At the HSE06 level, LaZnAl (P63mc) (+2.25% shear strain between [11-20] and [1-100]) shows a computed energy gap of 0.0 eV.

At the PET-OMat-S (machine-learned potential) level, Al6BAs7 (R3m, rhombohedral) (+2.25% biaxial strain parallel to (0001), zero out-of-plane strain) shows an elastic strain energy of 11.41 meV per atom and an average in-plane normal stress (+ tensile, − compressive) of 3.464 GPa.

At the MACE-MPA-0+D3(BJ) (machine-learned potential) level, Ga7P5As2 (I-4m2, tetragonal) (remark: without LO-TO splitting) shows a highest Γ-point phonon frequency of 369 cm^-1.

According to PBEsol, CsMnBiCl6 (P312, trigonal) has a lowest optical phonon frequency at Γ (imaginary shown as negative) of 31.09 cm^-1.

According to HSE06, Ga2Se2Te (I41md, tetragonal) (-1.5% equibiaxial strain in (001)) (remark: doubtful) has an electron band mass of 0.37 mₑ.

At the r2SCAN+D3(BJ) level, B2S2O9 (C2, monoclinic) (+1% equibiaxial strain in (001)) shows a mean atomic volume of 11 Å³ per atom.

According to HSE06, Ca2YTe3 (P-3m1) (remark: without LO-TO splitting) has a highest Γ-point phonon frequency of 212 cm^-1.

At the AM05 level, SiSn (I-4, tetragonal) shows a computed lowest direct band-gap energy E_dir of 0.680 eV.

At the GFN1-xTB (tight binding) level, Ti3MoC3N (R3m, rhombohedral) (-2.25% equibiaxial strain in (10-10)) shows a mean atomic volume of 10 Å³ per atom.

According to OFR2, Hf3C2 (P-3m1) has a mean atomic volume of 15 Å³ per atom.

At the r2SCAN level, TiCoRhSi (Cmmm, orthorhombic) (+2% equibiaxial strain in (001)) shows a first-shell Ti bond distance (max.) of 2.840 Å and a lattice strain perpendicular to the (001) planes of -1.179 %.

At the mBEEF level, MgCdC2N4 (R-3m) shows a mean atomic volume of 12 Å³ per atom.